Calculations on Ni replacing Al (Ni$_{\mathrm{Al}}$) in rhombohedral LaAlO$_3$ (#167) (q = +1) with r²SCAN (remark: such values missed their lab check, which had only other elements) yield an initial-state E$_B$(defective) − E$_B$(pristine) for La 3d, averaged over 8 atoms 3.3 Å from the defect center of 0.09 eV and an initial-state E$_B$(defective) − E$_B$(pristine) for Al 2p, averaged over 2 atoms 3.8 Å from the defect center of 0.23 eV.